crystal & space group & system & functional & remark & result \\
\hline
Al4CuAg2 & No. 44 & neutral Ag-site vacancy (next to 2 Ag, 9 Al and 1 Cu), relative to the pure elements, supercell of 35 atoms & MACE-MPA-0 (machine-learned potential) & - & defect formation energy 0.4 eV \\
SnInTi4C2 & No. 187 & - & PET-MAD-S 1.6 (machine-learned potential) & - & lowest optical phonon at the zone centre (negative if imaginary) 64.48 cm⁻¹ \\
SnTi2NbS8 & No. 5 & - & r2SCAN+D3(BJ) & - & lattice constant a 11.48 Å; lattice constant b 7.051 Å; lattice constant c 6.089 Å; density 3.799 g/cm³; mean distance to the nearest neighbour 2.416 Å; β of the conventional cell 90.03 ° \\
ordered Cu4Si0.5Ge0.5 & No. 83 & - & optB86b-vdW & - & density of states within about 0.4 eV of the Fermi level 0.268 states/eV per atom \\
NbFr2SeBr5 & No. 107 & (100) slab, 3.8 Å thick layer & PBEsol & - & surface energy 0.1 J/m² \\
Hf8C3N2 & C2/m & neutral Hf vacancy (next to 2 C and 1 N), 26-atom cell & SCAN+rVV10 & - & density of states within about 0.4 eV of the Fermi level 0.367 states/eV per atom \\
Ni3Ru4Mo & No. 25 & - & HSE06 & - & bulk modulus 287 GPa \\
W2ZrO8 & - & S substituting for O (1-fold site) in a sheet, 1 out of 24 & PBEsol & doubtful & electron affinity 5.4 eV \\
Ca3Mn6S2I16 & C2/m & close pair & BEEF-vdW & doubtful: it includes the strain energy of another functional's geometry & interaction energy of the pair (negative for attraction) -0.684 eV \\
NiLaO3 & No. 167 & Na substituting for La, 1 out of 8 & HSE06 & - & spin polarisation near the Fermi level 99.99 % \\
Tl2LiAgIBrCl2 & Pmm2 & - & PBEsol & - & energy of formation -0.9 eV per atom \\
Al2NiPd3Zr2 & No. 156 & (11-20) slab, 8.4 Å thick layer & r2SCAN+rVV10 & - & work function 4.4 eV \\